{"compound": "cubic CaTlBi", "space_group": "F-43m", "method": "PBE+D3", "V/N [Å³/atom]": 34.5}
{"compound": "tetragonal TiNbRu2", "space_group": "P4/mmm", "method": "PBEsol", "compression modulus [GPa]": 245}
{"compound": "trigonal HfZrS4", "space_group": "P-3m1", "method": "PET-OMat-S+D3(BJ) (machine-learned potential)", "stiffness matrix element C44 [GPa]": 14.29, "Poisson's ratio (Voigt–Reuss–Hill average)": 0.222}
{"compound": "tetragonal BaAl2TiO6", "space_group": "I-42m", "method": "PBEsol+U", "V/N [Å³/atom]": 10.6}
{"compound": "monoclinic InAl5", "space_group": "P2/m", "method": "LDA (VWN)", "theoretical electronic band gap [eV]": 0.00}
{"compound": "rock-salt sodium bromide", "space_group": "Fm-3m", "system": "+2.4% isotropic strain within the (001) plane", "method": "PET-OMat-S+D3(BJ) (machine-learned potential)", "softest optical mode frequency at q = 0 (negative if unstable) [1/cm]": 120.2}
{"compound": "BiTiO3", "space_group": "Pm-3m", "system": "at 8 GPa", "method": "SCAN", "density of states within about 0.2 eV of the Fermi energy [states/eV per atom]": 0.443}
{"compound": "orthorhombic CaBiI", "space_group": "Fmmm", "system": "pressure: 6 GPa", "method": "PBE", "longest center-to-vertex distance in the Bi coordination polyhedron [Å]": 3.088, "volume change [%]": -14.84}